Computed values

According to r2SCAN, Ru₃Nb₂N₅ (space group R3̄m) has a density of states within about 0.2 eV of the Fermi energy of 0.621 states/eV per atom. According to WC+SOC, LaRu₂Si₂ (space group I4/mmm) has a density of states within about 0.2 eV of the Fermi energy of 0.447 states/eV per atom.